First-principles data

According to r²SCAN+rVV10//rev-vdW-DF2, the dissociation of adsorbed CH3OH into adsorbed CH2OH and H on CH2CHCH2-precovered Ru(0001) (2.9 CH2CHCH2 per nm²) (lateral cell area: 1.02 nm²) (remark: the same calculation in rev-vdW-DF2 missed its lab check on clean surfaces' barriers; it binds differently on the clean surface) has a change in transition-state energy from the clean surface, with both energies relative to the gas of 0.36 eV.
At the rev-vdW-DF2 level, the reaction Al(CH3)3* → Al(CH3)2* + CH3* on Al/Ir-terminated IrAl(110) precovered with 9.8 F per nm² (1.02 nm² cell) (remark: this method puts whole depositions too far uphill; the surface itself rearranges; the layer rearranges into a higher form than its reference, and a lower one may exist; an adsorbed state may be short-lived; it may split as it lands; the layer has a lower arrangement that the search missed; the search may have missed a lower arrangement of the layer; may include a further rebuilding of the surface) shows an energy change of the surface reaction, each species adsorbed on its own of -0.54 eV.
According to r2SCAN, the recoil ejection of H2O from the surface of initially bare amorphous HfO2, then with 5.0 HBr per nm² added (H2O launched as a whole along the outward normal, its O having 1 bond to surface Hf and lying 3.60 Å below the outermost atom, 1.19 nm² surface cell, T = 0 K) (remark: a learned potential made the glass) has a bond length d_O–Hf to the substrate before the impulse of 2.22 Å, a mean r(O-H) in the group before the kick of 0.99 Å, a total QTAIM charge of the group prior to recoil of 0.01 e, a Bader partial charge on the recoil oxygen atom before it is kicked of -1.37 e and a pre-recoil average Bader net charge of the hafnium atoms bonded to it of 2.61 e.
At the HSE06 on r²SCAN+rVV10 geometries level, In-doped antipolar orthorhombic Pbca ZrO2 with 6.25% In on the cation sites and 1.56% charge-compensating O vacancies on the O sites (in-plane lattice fixed to the polar phase's (001) plane at +2% biaxial strain, most stable orientation of this phase, one Zr30In2O63 special quasirandom structure) (remark: not checked against measurements) shows a calculated Eg (counting any defect levels) of 4.93 eV.